Experiment gives Bi2O3 (phase not stated) a band gap of 2.8 eV (n-type). hybrid DFT (HSE06) gives an As_{Bi} center (3-fold site) in HP-bismuth trioxide (substitution level 1/16) (remark: doubtful: the cells may differ in a second way, such as a distortion that only some of them made, so their differences needn't come from the stated change) a computed largest gap near E_F of 2.964 eV and a computed ε(lowest unoccupied) − ε(highest occupied) of 2.964 eV.
DFT-PBEsol predicts that the (0 1 0) PbHfSr2O6 surface in #14 (slab thickness = 5.9 Å) has an E_vac − E_VBM of 5.16 eV.
PBEsol+D3(BJ) gives the (0 1 0) NaPSe3 surface in #12 (slab thickness = 7.7 Å) a conduction band minimum below the vacuum level of 3.31 eV.
DFT-PBEsol gives Zn4Ba2Si3GeO14 in #6 a formation energy referenced to the Cmcm phases of BaZn2Si2O7 and BaZn2Ge2O7 of 1.357 meV atom⁻¹.